First-principles data

## vacuum-separated Hf0.5Zr0.5O2 (001) slab containing 6 cation layers and constructed from the monoclinic structure (space group P21/c), Hf and Zr in alternate planes, 2×1 cell, bare, doped with 1 N for O and 1 F for O per 53 Å² cell, dopants in the outermost cation layer at the face with the lower vacuum level before doping
one-shot HSE06 on r2SCAN+rVV10 orbitals and geometries results
remark: not checked against measurements
solution energy (taking up HF and NH3 and giving off H2O): 0.769 eV per N